Simulation summary

CuTi₂O₅ (copper titanium oxide) (space group C2/c), T/K = 300 by DFT-r2SCAN → frequency below which heat is carried (50%) 81 cm-1, frequency below which heat is carried (90%) 284 cm-1
ScAsO₃ (space group C2/c), T/K = 300 by DFT-r2SCAN → frequency below which heat is carried (50%) 57 cm-1, frequency below which heat is carried (90%) 151 cm-1
lanthanum iodide (space group Cmcm), T/K = 600 by r2SCAN+rVV10 → frequency below which heat is carried (50%) 32 cm-1, frequency below which heat is carried (90%) 93 cm-1
TiFeRuSn intermetallic (space group F-43m), T/K = 300 by DFT-r2SCAN → frequency below which heat is carried (50%) 92 cm-1, frequency below which heat is carried (90%) 217 cm-1
Li6MoN4 (space group P42/nmc), at 600 K by DFT-r2SCAN → frequency below which heat is carried (50%) 86 cm-1, frequency below which heat is carried (90%) 353 cm-1
lithium manganate(V) (space group Pmn2₁), T/K = 300 by r2SCAN+U → frequency below which heat is carried (50%) 88 cm-1, frequency below which heat is carried (90%) 228 cm-1
Cu₂HgGeSe₃S (space group Cm), T/K = 300 by DFT-r2SCAN → frequency below which heat is carried (50%) 22 cm-1, frequency below which heat is carried (90%) 79 cm-1
Tm(SO₄)(OH) (space group P2₁/c), T/K = 300 by DFT-r2SCAN → frequency below which heat is carried (50%) 47 cm-1, frequency below which heat is carried (90%) 161 cm-1
zinc silicate phase III, T/K = 600 by DFT-r2SCAN → frequency below which heat is carried (50%) 51 cm-1, frequency below which heat is carried (90%) 115 cm-1
YRhF6 (space group R-3), at 300 K by DFT-r2SCAN → frequency below which heat is carried (50%) 42 cm-1, frequency below which heat is carried (90%) 161 cm-1
SrVO₃ (strontium vanadium oxide) (space group P-1), T/K = 300 by r2SCAN+U → frequency below which heat is carried (50%) 63 cm-1, frequency below which heat is carried (90%) 497 cm-1
Ac₄O₂S₃F₂ (space group P-3m1), T/K = 300 by DFT-r2SCAN → frequency below which heat is carried (50%) 53 cm-1, frequency below which heat is carried (90%) 111 cm-1
Rb₂Pd₃S₄ (rubidium palladium sulfide) (space group Fmmm), T/K = 300 by DFT-r2SCAN → frequency below which heat is carried (50%) 85 cm-1, frequency below which heat is carried (90%) 155 cm-1
Mg2GaCr3S8 (space group R-3m), at 300 K by DFT-r2SCAN → frequency below which heat is carried (50%) 52 cm-1, frequency below which heat is carried (90%) 153 cm-1
Ag3CuF8 (space group R-3m), at 300 K by DFT-r2SCAN → frequency below which heat is carried (50%) 54 cm-1, frequency below which heat is carried (90%) 218 cm-1
Cs₃Ca₂MgCl₉ (cesium calcium magnesium chloride) (space group P-3m1), T/K = 300 by r2SCAN+rVV10 → frequency below which heat is carried (50%) 58 cm-1, frequency below which heat is carried (90%) 228 cm-1
ZnV₂O₄ (zinc vanadium oxide) (space group I4₁/a), T/K = 300 by r2SCAN+U → frequency below which heat is carried (50%) 70 cm-1, frequency below which heat is carried (90%) 200 cm-1
Be2SnGeP4 (space group I-4), at 300 K by DFT-r2SCAN → frequency below which heat is carried (50%) 65 cm-1, frequency below which heat is carried (90%) 125 cm-1
CuPtGaO₄ (copper platinum gallium oxide) (space group Imma), T/K = 300 by DFT-r2SCAN → frequency below which heat is carried (50%) 53 cm-1, frequency below which heat is carried (90%) 181 cm-1
CuNi₂TeO₆ (space group P1), T/K = 300 by r2SCAN+U → frequency below which heat is carried (50%) 67 cm-1, frequency below which heat is carried (90%) 137 cm-1
Cu₃AsSeS₃ (space group Cm), T/K = 300 by DFT-r2SCAN → frequency below which heat is carried (50%) 35 cm-1, frequency below which heat is carried (90%) 70 cm-1
Rh3VS4 (space group P-43m), at 300 K by DFT-r2SCAN → frequency below which heat is carried (50%) 33 cm-1, frequency below which heat is carried (90%) 128 cm-1
La₂Si₃O₉ (space group P6₃/m), T/K = 300 by DFT-r2SCAN → frequency below which heat is carried (50%) 56 cm-1, frequency below which heat is carried (90%) 316 cm-1
AsSBr (space group P2₁/c), T/K = 600 by r2SCAN+rVV10 → frequency below which heat is carried (50%) 32 cm-1, frequency below which heat is carried (90%) 94 cm-1
orthorhombic potassium thioantimonate, T/K = 300 by r2SCAN+rVV10 → frequency below which heat is carried (50%) 47 cm-1, frequency below which heat is carried (90%) 141 cm-1
SrDy2O4 (space group Pnma), at 300 K by DFT-r2SCAN → frequency below which heat is carried (50%) 59 cm-1, frequency below which heat is carried (90%) 144 cm-1
BaLaCuSe3 (space group Pnma), at 300 K by r2SCAN+rVV10 → frequency below which heat is carried (50%) 39 cm-1, frequency below which heat is carried (90%) 107 cm-1
YSc2AlS6 (space group R3), at 600 K by DFT-r2SCAN → frequency below which heat is carried (50%) 53 cm-1, frequency below which heat is carried (90%) 154 cm-1
Cs2Pd3Te4 (space group Fmmm), at 300 K by r2SCAN+rVV10 → frequency below which heat is carried (50%) 28 cm-1, frequency below which heat is carried (90%) 63 cm-1
Hf₂TiNi₂Pd₂As₄ (space group Pm), T/K = 600 by DFT-r2SCAN → frequency below which heat is carried (50%) 44 cm-1, frequency below which heat is carried (90%) 87 cm-1
BiInSe₃ (bismuth indium selenide) (space group R3m), T/K = 300 by r2SCAN+rVV10 → frequency below which heat is carried (50%) 30 cm-1, frequency below which heat is carried (90%) 93 cm-1
HgCd₂Te₃ (mercury cadmium telluride) (space group Cmc2₁), T/K = 300 by r2SCAN+rVV10 → frequency below which heat is carried (50%) 17 cm-1, frequency below which heat is carried (90%) 73 cm-1